We ran r2SCAN on triclinic SrMo4Re2Se8 (space group P-1, No. 2) and found that its mass density is 7.55 g/cm^3 and its cohesive energy (E_coh) is 4.80 eV per atom.

When KSnAs (space group P-3m1) is calculated with r²SCAN+rVV10, the G is 19 GPa and the E is 47 GPa.

We ran r2SCAN on TiCr2B4 (space group Immm) (no spin) and found that its average volume per atom is 8.3 A^3/atom.

We ran HSE06 on monoclinic Zn2TeS (space group Cm, No. 8) and found that its calculated lowest direct bandgap is 2.11 eV.

We ran the study of a defect (r²SCAN+rVV10, against HSE06's band edges) on S-site P (P_S) in orthorhombic germanium disulfide (space group Ibam, No. 72) and found that its defect formation energy for a midgap Fermi level, minimized over the allowed atomic chemical potentials is 1.39 eV.

We ran r2SCAN on the (102) surface of Tc2Si (space group I4/mmm) and found that its surface energy σ is 2.55 J/m^2.

We ran r²SCAN+rVV10 on monoclinic KThPa2O3N3 (space group C2/m, No. 12) and found that its G is 42 GPa and its E is 109 GPa.

When monoclinic CoAlO3 (space group C2/m, No. 12) is calculated with DD-r²SCANH, the smallest vertical gap relative to the band gap Eg, both from DD-r2SCANH is 0.17 eV.

In the lab, HfTa4C5 (Fm-3m) shows a Young's modulus of 459 GPa (ceramic, hot-pressed, 6.6% porosity). When tetragonal tetratantalum hafnium pentacarbide (space group I4/m, No. 87) is calculated with r2SCAN, the G is 226 GPa and the E is 550 GPa.

When the (201) surface of Sc4ZrN4 (space group C2/m) is calculated with r2SCAN, the work function is 2.79 eV.

When orthorhombic AcCuAs2 (space group Imm2, No. 44) is calculated with r²SCAN+rVV10, the net magnetization is 0.00 μB/atom.

When a (010)-oriented surface of orthorhombic silicon monoselenide (space group Cmcm, No. 63) is calculated with r²SCAN+rVV10, the surface energy σ is 0.14 J/m^2.